First-principles data

Q: What does r2SCAN give for Ti3V2Mn3 [R3m]?
A: The density is 6.03 g/cm3, the E_hull (compound itself excluded from the hull) is 52 meV atom⁻¹, the E_coh per atom is 4.23 eV/atom and the total density of states (TDOS) at EF is 0.94 per eV per atom.

Task: estimate the r2SCAN+rVV10 result for Ga3Te [R-3m].
Answer: elastic shear modulus 23 GPa and Young's modulus 60 GPa